Simulation summary

We ran r²SCAN on Rb2KScH6 (space group Fm-3m) and found that its nearest neighbours (Sc–H) is 1.99 Å, its nearest neighbours (K–H) is 2.57 Å and its nearest neighbours (Rb–H) is 3.24 Å.

We ran r²SCAN on monoclinic Au₄Ca₃Ga₇ (space group C2/m, No. 12) and found that its nearest neighbours (Au–Ga) is 2.59 Å, its nearest neighbours (Ca–Au) is 3.08 Å and its nearest neighbours (Ca–Ga) is 3.11 Å.

We ran r²SCAN+rVV10 on Rb3MnSc3S8 (space group R-3m) and found that its nearest neighbours (Mn–S) is 2.43 Å, its nearest neighbours (Sc–S) is 2.57 Å and its nearest neighbours (Rb–S) is 3.24 Å.

When tetragonal AgCu₂Zn₃ (space group P4/mmm, No. 123) is calculated with r²SCAN, the nearest neighbours (Cu–Zn) is 2.53 Å and the nearest neighbours (Ag–Zn) is 2.75 Å.

When Sc2Ta4Zn3C3 (space group C2/c) is calculated with r²SCAN, the nearest neighbours (Ta–C) is 2.12 Å, the nearest neighbours (Sc–C) is 2.32 Å and the nearest neighbours (Zn–Zn) is 2.75 Å.

We ran r²SCAN on tetragonal Ir₄Sn₆Sr (space group I-42m, No. 121) and found that its nearest neighbours (Ir–Sn) is 2.60 Å and its nearest neighbours (Sr–Ir) is 3.29 Å.

We ran r²SCAN on trigonal Cu₄NiPt₇ (space group P-3m1, No. 164) and found that its nearest neighbours (Ni–Pt) is 2.60 Å and its nearest neighbours (Pt–Cu) is 2.62 Å.

When rhombohedral AuNiS₂ (space group R-3m, No. 166) is calculated with r²SCAN, the nearest neighbours (Au–S) is 2.30 Å and the nearest neighbours (Ni–S) is 2.30 Å.

We ran r²SCAN on monoclinic Co₂Y₂Zn (space group C2/c, No. 15) and found that its nearest neighbours (Co–Co) is 2.23 Å, its nearest neighbours (Co–Zn) is 2.57 Å and its nearest neighbours (Y–Co) is 2.87 Å.

We ran r²SCAN on tetragonal O₆Os₂Zn (space group P4₂/mnm, No. 136) and found that its nearest neighbours (Os–O) is 1.93 Å and its nearest neighbours (Zn–O) is 2.07 Å.

We ran r²SCAN+U on monoclinic O₁₃P₂W₃ (space group P2₁/m, No. 11) and found that its nearest neighbours (P–O) is 1.50 Å and its nearest neighbours (W–O) is 1.77 Å.

We ran r²SCAN+rVV10 on trigonal Cd₂Cl₉Cs₃Mg (space group P-3m1, No. 164) and found that its nearest neighbours (Mg–Cl) is 2.51 Å, its nearest neighbours (Cd–Cl) is 2.61 Å and its nearest neighbours (Cs–Cl) is 3.64 Å.